DFT results

## adsorbed N atom on the Al(111) surface, N areal density 2.0 nm⁻², minimum-energy site
r²SCAN+rVV10 on rescaled rev-vdW-DF2 geometries results
remark: the same calculation in rev-vdW-DF2 missed its lab check on pure metals
adsorption energy (N taken from gaseous NH3 minus 3/2 H2, negative if exothermic): -0.27 eV

## clean GaN(000-1)-(2×2) surface with Ga adatoms, reaction GaCl(g) → GaCl* (adsorption of a growth species), A = 1.05 nm² per surface cell
RPBE//r²SCAN+rVV10 results
remark: not checked against measurements; a bond of the slab itself opens; includes a rearrangement of the surface
adsorption energy (negative if bound): -1.52 eV

## N2/porous graphene (one molecule, free-standing sheet, fused two-ring C10 unit removed, 8 rim atoms with one H each)
HSE06-D3(BJ) on r²SCAN+rVV10 geometries results
remark: r2SCAN+rVV10 missed its lab check on the few such cases measured
adsorption energy (in its physisorption well, negative if bound): -0.127 eV

## AlCl3 on p(2×1)-O/W(110), 0.5 ML O in threefold hollows, molecular adsorbate, areal density 0.88 nm⁻²
vdW-DF2 results
remark: not checked against measurements; at best metastable, as a reacted form is lower in r2SCAN+rVV10
adsorption energy (against half a free Al2Cl6 molecule): -0.93 eV

## one He atom on free-standing pristine monolayer 1H-WSe2
rev-vdW-DF2 on r²SCAN+rVV10 geometries results
remark: r2SCAN+rVV10 missed its lab check on the few such cases measured
adsorption energy (in its physisorption well, negative if bound): -0.028 eV
energy relative to the free gas (in its well within the opening): 4.80 eV

## AlMe2Cl adsorbed on bare monoclinic ZrO2(-111), molecular adsorbate, areal density 0.75 nm⁻²
HSE06-D3//r²SCAN+rVV10 results
remark: not checked against measurements
adsorption energy (against half a free [AlMe2Cl]2 molecule): -2.32 eV

## AlMe3 adsorbed on fluorinated hexagonal La2O3(0001), with 15.0 F per nm², molecular adsorbate, areal density 0.83 nm⁻²
RPBE-D3//r²SCAN+rVV10 results
remark: not checked against measurements; one of several forms of this termination; the surface is metastable, as it has a lower form
adsorption energy (against half a free Al2Me6 molecule): -0.58 eV

## one H2 molecule on free-standing monolayer 1H-WSe2 with two Se vacancies, one in each face and as close as they can be
r²SCAN+rVV10 results
remark: r2SCAN+rVV10 missed its lab check on the few such cases measured; the molecule can also react with the sheet
adsorption energy (in its physisorption well, negative if bound): -0.076 eV

## one Xe atom on free-standing monolayer h-BN with a triangular nine-atom hole (six B and three N) whose 9 rim atoms each carry one H
rev-vdW-DF2 on r²SCAN+rVV10 geometries results
remark: r2SCAN+rVV10 missed its lab check on the few such cases measured
adsorption energy (in its physisorption well, negative if bound): -0.189 eV

## AlMe2Cl adsorbed on AlN(10-10), with one NH2 on each top Al and one H on each top N, molecular adsorbate, areal density 1.08 nm⁻²
r²SCAN+rVV10 results
remark: not checked against measurements
adsorption energy (against half a free [AlMe2Cl]2 molecule): -1.11 eV

## adsorbed O atom on the Pd(111) surface, O areal density 1.7 nm⁻², minimum-energy site
r²SCAN+rVV10 on rescaled rev-vdW-DF2 geometries results
remark: the same calculation in rev-vdW-DF2 missed its lab check on pure metals
adsorption energy (O taken from gaseous H2O minus H2, negative if exothermic): 0.88 eV

## atomic O on the stepped Ru(10-15) surface, O areal density 1.0 nm⁻², minimum-energy site
BEEF-vdW on rescaled rev-vdW-DF2 geometries results
remark: the same calculation in rev-vdW-DF2 missed its lab check on pure metals
adsorption energy (O taken from gaseous H2O minus H2, negative if exothermic): -0.68 eV

## C* on Si-terminated NiSi2(111), C areal density 2.0 nm⁻², minimum-energy site
BEEF-vdW on rescaled rev-vdW-DF2 geometries results
remark: the same calculation in rev-vdW-DF2 missed its lab check on pure metals
adsorption energy (C taken from gaseous CH4 minus 2 H2, negative if exothermic): 3.33 eV

## AlCl3/a-Si2N2O (surface groups per nm²: 1.7 NH2, 3.4 OH, 3.4 NH), molecular adsorbate, areal density 0.85 nm⁻²
r²SCAN+rVV10 results
remark: not checked against measurements; one small patch, and a learned potential made the glass; the surface is metastable, as it has a lower form; a bond of the surface opens
adsorption energy (against half a free Al2Cl6 molecule): -1.64 eV

## free-standing graphene sheet with one Xe atom on it and a V_6 pore (one missing hexagon) whose 6 edge atoms are replaced by O
rev-vdW-DF2 on r²SCAN+rVV10 geometries results
remark: r2SCAN+rVV10 missed its lab check on the few such cases measured
adsorption energy (in its physisorption well, negative if bound): -0.172 eV

## adsorbed N atom on the Mo(110) surface, N areal density 1.8 nm⁻², minimum-energy site
r²SCAN+rVV10 on rescaled rev-vdW-DF2 geometries results
remark: the same calculation in rev-vdW-DF2 missed its lab check on pure metals
adsorption energy (N taken from gaseous NH3 minus 3/2 H2, negative if exothermic): -0.98 eV

## AlMe2Cl adsorbed on fluorinated rutile TiO2(110), with 5.2 terminal F and 5.2 bridging F per nm², molecular adsorbate, areal density 0.87 nm⁻²
RPBE-D3//r²SCAN+rVV10 results
remark: not checked against measurements; its spin isn't that in which it was relaxed; the program warned about an electronic state; the gap nearly closes, so it's sensitive to the cell and method; depends on the slab's thickness; the surface is metastable, as it has a lower form; at best metastable, as a reacted form is lower in r2SCAN+rVV10
adsorption energy (against half a free [AlMe2Cl]2 molecule): -0.47 eV

## F* on Si-terminated Mo3Si(110), F areal density 1.5 nm⁻², minimum-energy site
r²SCAN+rVV10 on rescaled rev-vdW-DF2 geometries results
remark: the same calculation in rev-vdW-DF2 missed its lab check on pure metals
adsorption energy (F taken from gaseous HF minus ½ H2, negative if exothermic): -1.22 eV

## one CO molecule on a suspended pristine bilayer of hexagonal SiO2
RPBE-D3(0) on r²SCAN+rVV10 geometries results
remark: r2SCAN+rVV10 missed its lab check on the few such cases measured
adsorption energy (in its physisorption well, negative if bound): -0.123 eV
energy relative to the free gas (in its well within the opening): 0.203 eV

## AlMe3 adsorbed on Si0.5Ge0.5(100)-(2×1), with one H on each dimer atom, coverage 0.82 per nm², intact
RPBE-D3//r²SCAN+rVV10 results
remark: not checked against measurements; one random arrangement of the alloy; at best metastable, as a reacted form is lower in r2SCAN+rVV10
adsorption energy (against half a free Al2Me6 molecule): -0.07 eV

## AlMe3 adsorbed on bare bixbyite In2O3(111), molecular adsorbate, areal density 0.56 nm⁻²
r²SCAN+rVV10 results
remark: not checked against measurements; at best metastable, as a reacted form is lower in r2SCAN+rVV10
adsorption energy (against half a free Al2Me6 molecule): -1.89 eV

## AlMe3 adsorbed on bare CoSi2(111), ending in a Si-Co-Si trilayer, molecular adsorbate, areal density 0.91 nm⁻²
r²SCAN+rVV10 results
remark: not checked against measurements; at best metastable, as a reacted form is lower in r2SCAN+rVV10
adsorption energy (against half a free Al2Me6 molecule): -0.27 eV

## clean InP(001)-2×4 with mixed dimers, reaction P2(g) → P2* (adsorption of a growth species), 2.77 nm² cell
HSE06-D3(BJ)//r²SCAN+rVV10 results
remark: not checked against measurements; a bond of the slab itself opens
adsorption energy (negative if bound): -2.84 eV

## one CO2 molecule on free-standing monolayer h-BN with a ten-atom hole (two fused rings) whose 8 rim atoms each carry one H, the relaxed defect's two sides differ, and one is called the upper
RPBE-D3(0) on r²SCAN+rVV10 geometries results
remark: r2SCAN+rVV10 missed its lab check on the few such cases measured
adsorption energy (in its physisorption well on the upper side, negative if bound): -0.238 eV